| Formula | System | Method | Remark | Gibbs free energy change for the reaction at 25 °C [kJ mol⁻¹] |
|---|---|---|---|---|
| reaction CH$_3$C(O)OOH + Si(OH)$_3$(SiH(SiH$_3$)$_2$) → CH$_3$COOH + Si(OH)$_3$(OSiH(SiH$_3$)$_2$) in aqueous solution | undissociated molecules at 1 mol/L in pure water, no explicit solvent | LC-ωPBE-D3(BJ)/SMD//B3LYP-D4 | checked against only a few measurements | -513.7 |
| process Si(CH$_3$)(NH$_2$)$_2$(NHSiH$_3$) + H$_2$O$_2$ → Si(CH$_3$)(NH$_2$)$_2$(OOH) + SiH$_3$(NH$_2$) in the aqueous phase | undissociated molecules at 1 mol/L in pure water, no explicit solvent | r2SCAN-D4/SMD//B3LYP-D4 | checked against only a few measurements | -33.0 |
| reaction Si(OH)(NH$_2$)$_2$(N(SiH$_3$)$_2$) + H$_2$O$_2$ → Si(OH)(NH$_2$)$_2$(OOH) + SiH$_3$(NHSiH$_3$) in aqueous solution | undissociated molecules at 1 mol/L in pure water, no explicit solvent | PBE0-D3(BJ)/SMD//B3LYP-D4 | checked against only a few measurements | -17.1 |
| process H$_2$O$_2$ + Ge(GeH$_3$)$_3$(OGeH$_3$) → H$_2$O + Ge(GeH$_3$)$_2$(OGeH$_3$)$_2$ in the aqueous phase | undissociated molecules at 1 mol/L in pure water, no explicit solvent | LC-ωPBE-D3(BJ)/SMD//B3LYP-D4 | checked against only a few measurements | -363.3 |
| the aqueous reaction CH3C(O)OOH + SiF(OH)2(CH2SiH3) → CH3COOH + SiF(OH)2(OCH2SiH3) | undissociated molecules at 1 mol/L in pure water, no explicit solvent | PBE0-D3(BJ)/SMD//B3LYP-D4 | checked against only a few measurements | -293.4 |
| the aqueous reaction H2O + W(O)2(OH)(NHW(O)2(OH)) → W(O)2(OH)(NH2) + W(O)2(OH)2 | undissociated molecules at 1 mol/L in pure water, no explicit solvent | ωB97M-V/C-PCM//B3LYP-D4 | checked against only a few measurements | -48.9 |
| the aqueous reaction HBr + Al(OH)2(AsH2)(H2O) → AsH3 + AlBr(OH)2(H2O) | undissociated molecules at 1 mol/L in pure water, no explicit solvent | ωB97M-V/C-PCM//B3LYP-D4 | checked against only a few measurements | -118.0 |
| the aqueous reaction HOCl + GeH3(GeH3) → HCl + GeH3(OGeH3) | undissociated molecules at 1 mol/L in pure water, no explicit solvent | LC-ωPBE-D3(BJ)/SMD//B3LYP-D4 | checked against only a few measurements | -263.8 |
| the aqueous reaction NH2OH + SiH2(OH)(PH2) → SiH2(OH)(ONH2) + PH3 | undissociated molecules at 1 mol/L in pure water, no explicit solvent | PBE0-D3(BJ)/SMD//B3LYP-D4 | checked against only a few measurements | -60.1 |
| the aqueous reaction Si(OH)2(NH2)2 + H2O2 → NH3 + Si(OH)2(NH2)(OOH) | undissociated molecules at 1 mol/L in pure water, no explicit solvent | r2SCAN-D4/SMD//B3LYP-D4 | checked against only a few measurements | -33.1 |